Computed values

Compound  Symmetry  System  Theory  Result  lab value
rutile stannic oxide  -  -  HSE06  computed least direct gap 2.82 eV  band gap = 3.6 eV (n-type)
hexagonal Ni2AsTe2  No. 194  -  r²SCAN  volume 21.0 Å³ per atom  -
tetragonal Cu23Au7Tl2  No. 139  -  r²SCAN  formation energy 0.00 eV per atom  -
orthorhombic NaPdF3  No. 62  -  HSE06  computed band gap 3.11 eV  -
Tm2Ru2Sn  C2/c  -  r²SCAN  formation energy -0.57 eV per atom  -
laurionite-type barium hydroxide iodide  -  start: r²SCAN  G0W0@r2SCAN  least direct gap by G0W0 from r2SCAN 6.44 eV; excess of the least direct gap over the band gap by G0W0 from r2SCAN 0.00 eV  -
rhombohedral RuBe2H6  No. 148  -  r2SCANh  computed band gap 4.34 eV  -
orthorhombic ThTe3 (thorium tritelluride)  No. 63  -  r2SCAN+D4  formation energy -1.10 eV per atom  -
orthorhombic PtCu2  No. 47  -  r²SCAN  volume 12.8 Å³ per atom  -
orthorhombic ordered LaGa0.5Al1.5  No. 69  -  r²SCAN  volume 25.2 Å³ per atom  -
ZrMnAl  Cmcm  -  r²SCAN  spin polarisation of the current, negative for the minority spin 0.00 %; lowest plasma frequency of any direction 1.20 eV; highest plasma frequency of any direction 1.63 eV; resistivity times mean free path 42.9 10⁻¹⁶ Ω m²; resistivity times mean free path, along the best axis 32.8 10⁻¹⁶ Ω m²; resistivity times mean free path, along the worst axis 66.2 10⁻¹⁶ Ω m²  -
MnNiAl2  R-3m  -  r²SCAN  computed band gap 0.00 eV  -
Ba4Hf2C2O7  Pmma  -  r²SCAN  formation energy -2.80 eV per atom  -
hexagonal AgAuSc2O4  No. 187  -  HSE06  formation energy -2.35 eV per atom  -
tetragonal ordered Ba0.5Ca0.5Be2N2  No. 125  -  r²SCAN  volume 11.9 Å³ per atom  -
CoGeTeO6  P312  neutral O vacancy, O-rich  r²SCAN  formation energy 2.98 eV  -